PBEsol predicts that rhombohedral FeCu2Au (R-3m, No. 166) has a density of states within about 0.2 eV of the Fermi level of 0.608 states/eV per atom, a mean Fermi velocity of 4.631 10⁵ m/s, a spin polarisation near the Fermi level of -46.73 %, a largest spin moment on one atom of 2.613 μB and an orbital moment of the most magnetic element of 0.083 μB.